- gaseous SnF3Cl⁻, doublet, anion of: chlorotrifluorotin: ωB97X-D3(BJ) largest F-Sn-F angle 99 degrees